DFT results

LiTlI2 [Cmcm]; LDA; calculated min. direct gap: 2.582 eV
Ca3Sc4O9 [R-3, no. 148]; MACE-MPA-0 (machine-learned potential) (remark: without LO-TO splitting); highest optical phonon frequency at Γ: 753 cm⁻¹
Ca3MgPBiI2 [Pm, no. 6]; r²SCAN; cell volume per atom: 32.1 Å^3/atom
Cr5NiPt2N2 [I4/mmm, no. 139]; r²SCAN; magnetization M: 1.36 μ_B/atom
Ba3Sr3AsP2Br3 [Cm, no. 8]; GAM (remark: doubtful: it includes the strain energy of another functional's geometry); mixing enthalpy with respect to R3m BaSrPBr and R3m BaSrAsBr: 1.124 meV per atom
Ag2Al7 [P-31m, no. 162]; EAM (force field) (remark: without LO-TO splitting); highest optical phonon frequency at Γ: 265 cm⁻¹
CsPdO6Br [P312, no. 149]; GGA-PBEsol; enthalpy of formation: -0.39 eV/atom
YCo2P2 [I4/mmm]; HSE; average DOS within approximately ±0.2 eV of the Fermi level: 0.218 states/eV per atom; spin polarization around the Fermi energy: 7.85 %; maximum atom-resolved spin moment: 1.056 Bohr magnetons
D022 VAl3 [I4/mmm]; optB88-vdW; softest optical mode frequency at q = 0 (negative if unstable): 201.0 cm⁻¹
LaFe2Ga2 [I4/mmm]; r²SCAN; lattice constant a: 4.034 Å; lattice parameter c: 11.50 Å; D_calc: 6.924 g/cm^3; mean nearest-neighbor separation: 2.633 Å
Rb2WO2F4 [C2/m, no. 12]; r²SCAN+D3(BJ); enthalpy of formation: -2.78 eV/atom
Ba4LiZn [P4/mmm, no. 123]; GGA-PBEsol; (ρλ)_ab: 19.55 10⁻¹⁶ Ω m²; c-axis resistivity–mean free path product: 60.22 10⁻¹⁶ Ω m²; ν (Hill average): 0.196; longitudinal acoustic velocity (polycrystalline average): 2.471 km/s; transverse sound velocity vt of the polycrystalline aggregate: 1.520 km/s; θD from elastic constants: 142.9 K
Fe2Co4AlGaC2 [I4/mmm]; GGA-PBEsol; bulk modulus B: 255 GPa
Pt2B [P63/mmc, no. 194]; r²SCAN (remark: without LO-TO splitting); highest optical phonon frequency at Γ: 515 cm⁻¹
AgGa3As2S2 [P-4m2, no. 115], fixed AgGa3As2Se2 cell; LDA; calculated band-gap energy: 0.00 eV
Y2SSeH2 [P-3m1]; GGA-PBEsol; average electron effective mass: 0.27 mₑ
CuAl5 [P-3m1, no. 164]; r²SCAN; cell volume per atom: 15.1 Å^3/atom
Li2Tl2SSe3 [C2, no. 5]; r²SCAN+D4; hole effective mass (harmonic mean over directions): 0.425 mₑ
Re2S2SeTe [P3m1, no. 156]; rVV10; softest optical mode frequency at q = 0 (negative if unstable): 19.18 cm⁻¹
Pt2Cu5Ni [I4/mmm, no. 139]; HSE; calculated band-gap energy: 0.00 eV
Ba2LiAuAs2 [P-6m2]; SevenNet-0 (machine-learned potential); enthalpy of formation: -1.00 eV/atom
Sr2CaO3 [P-3m1, no. 164]; PET-OMat-S (machine-learned potential); softest optical mode frequency at q = 0 (negative if unstable): 93.57 cm⁻¹; lattice thermal conductivity (κxx + κyy + κzz)/3 at 300 K: 5.985 W/(m K); basal-plane (⊥ c) lattice thermal conductivity at T = 300 K: 5.834 W/(m K); c-axis lattice thermal conductivity at 300 K: 6.286 W/(m K); κl,avg (300 K, no isotope scattering): 6.003 W/(m K)
BaSr2PbSb2O [I4mm, no. 107]; r²SCAN0+SOC; cell volume per atom: 30.9 Å^3/atom
Ni3Au3Pd2 [C222, no. 21]; GGA-PBEsol; cell volume per atom: 14.0 Å^3/atom